GLLB-SC predicts that β-copper mercury iodide has a hole mass (harmonic mean over directions) of 0.504 m_e.
AM05 predicts that Be2SnSiN4 (Ama2) has a hole mass (harmonic mean over directions) of 0.659 m_e and an energy relative to the I-4 order of 74.83 meV/atom.
DFT (PBEsol) gives Rb₂AgSb (Cmcm, no. 63) (-0.8% biaxial strain parallel to (100)) (remark: doubtful) a hole mass (harmonic mean over directions) of 2.515 m_e.
DFT (PBEsol) predicts that ZnAlGaSe₄ (I4̄, no. 82) has a hole mass (harmonic mean over directions) of 0.334 m_e.
r²SCAN+D3(BJ) gives AsI3 (R-3) (+1.6% uniaxial strain along [1-100], other dimensions held) a hole mass (harmonic mean over directions) of 1.494 m_e, an energy relative to the unstrained cell of 0.630 meV/atom and a uniaxial stress, positive in tension of 0.340 GPa.
r2SCAN meta-GGA predicts that Zn₃SiGe₂N₆ (C2/m, no. 12) (remark: doubtful) has a hole mass (harmonic mean over directions) of 0.649 m_e.
r2SCAN meta-GGA gives GeC₃O₈ (C2, no. 5) a hole mass (harmonic mean over directions) of 2.090 m_e.
PBE+SOC gives mercuric sulfate (F4̄3m, no. 216) (pressure: 6 GPa) a hole mass (harmonic mean over directions) of 5.601 m_e.
DFT-LDA gives YAlN₂ (R3̄m, no. 166) (remark: doubtful: the gap is so narrow that the bands may be inverted) a hole mass (harmonic mean over directions) of 0.392 m_e.
RPBE gives CsNaCl2 (R-3m) a hole mass (harmonic mean over directions) of 1.701 m_e.
rSCAN gives SrAl₂HfO₆ (R32, no. 155) (remark: doubtful) a hole mass (harmonic mean over directions) of 1.768 m_e.
r2SCAN meta-GGA predicts that Na₂YAgBr₆ (Fm3̄m, no. 225) has a hole mass (harmonic mean over directions) of 0.692 m_e.
DFT (PBEsol) gives YLuSe2F2 (R-3m) (-1.6% biaxial strain in the (0001) plane) a hole mass (harmonic mean over directions) of 0.394 m_e, an energy relative to the unstrained cell of 5.512 meV/atom and a mean in-plane stress, positive in tension of -2.781 GPa.
WC gives InGaAl₂O₆ (Cm, no. 8) (+1% biaxial strain parallel to (001)) a hole mass (harmonic mean over directions) of 0.926 m_e.
PBE+D3(BJ) predicts that IGZO (R3m, no. 160) has a hole mass (harmonic mean over directions) of 0.973 m_e.
DFT (PBEsol) predicts that Sc₃C₂Br (P3̄m1, no. 164) (remark: doubtful) has a hole mass (harmonic mean over directions) of 0.641 m_e.
r2SCAN meta-GGA gives Cd₃ZnS₃Se (Pm, no. 6) (uniaxial strain ∥ [010]: +1.5%) a hole mass (harmonic mean over directions) of 0.441 m_e, an energy relative to the unstrained cell of 0.801 meV/atom and a uniaxial stress, positive in tension of 0.782 GPa.
GLLB-SC predicts that SiGe₃O₈ (C2, no. 5) (uniaxial strain ∥ [010]: +2%) has a hole mass (harmonic mean over directions) of 3.392 m_e.
BLYP+D3(BJ) predicts that Ga₃Al₂N₅ (R3m, no. 160) (+0.75% biaxial strain parallel to (0001)) has a hole mass (harmonic mean over directions) of 0.568 m_e.
DFT (PBEsol) gives GeSi2O6 (C2) (-4.5% biaxial strain in the (001) plane) (remark: doubtful) a hole mass (harmonic mean over directions) of 2.411 m_e.
GLLB-SC gives InGa₂P₃ (P3m1, no. 156) (+0.5% biaxial strain parallel to (0001)) a hole mass (harmonic mean over directions) of 0.246 m_e.
DFT (PBEsol) predicts that HfTi3O8 (Cm) (+3.6% biaxial strain in the (001) plane, other dimensions held) has a hole mass (harmonic mean over directions) of 1.518 m_e and a mean in-plane stress, positive in tension of 11.70 GPa.
DFT (PBE) gives BaPbZr2O6 (P4/mmm) (remark: doubtful) a hole mass (harmonic mean over directions) of 1.570 m_e.
DFT (PBE) predicts that aluminum nitride (+1% (101̄0) biaxial strain, out-of-plane dimension fixed) has a hole mass (harmonic mean over directions) of 0.645 m_e, an energy relative to the unstrained cell of 2.904 meV/atom and a mean in-plane stress, positive in tension of 4.458 GPa.
GFN1-xTB (tight binding) predicts that 21R-silicon carbide (R3m, no. 160) (+1.6% biaxial strain parallel to (0001)) has a hole mass (harmonic mean over directions) of 0.748 m_e. In experiments on unstrained SiC (alpha, wurtzite, P63mc), the hole mass is 1 m_e (300 K).
r2SCAN meta-GGA gives GeSiO₄ (P321, no. 150) (remark: doubtful) a hole mass (harmonic mean over directions) of 2.166 m_e.
r2SCAN meta-GGA predicts that GaB₃P₄ (Cm, no. 8) has a hole mass (harmonic mean over directions) of 0.270 m_e.
DFT (PBE) gives KLaAl₂As₂ (Pm, no. 6) (remark: doubtful: the gap is so narrow that the bands may be inverted) a hole mass (harmonic mean over directions) of 0.233 m_e.
DFT (PBE) predicts that SnGe₂O₆ (C2, no. 5) (-2.4% biaxial strain parallel to (001)) (remark: doubtful) has a hole mass (harmonic mean over directions) of 4.158 m_e.
DFT (PBEsol) gives InGaO₃ (Cm, no. 8) (uniaxial strain ∥ [001]: +1.6%) (remark: doubtful) a hole mass (harmonic mean over directions) of 1.956 m_e.
DFT (PBEsol) predicts that SnSi₄Ge₅ (Cm, no. 8) (uniaxial strain ∥ [001]: +1.6%) (remark: doubtful: the gap is so narrow that the bands may be inverted) has a hole mass (harmonic mean over directions) of 0.105 m_e.
DFT (PBEsol) predicts that SiGe (Cm, no. 8) (+1.2% biaxial strain parallel to (001)) (remark: doubtful: the gap is so narrow that the bands may be inverted) has a hole mass (harmonic mean over directions) of 0.124 m_e.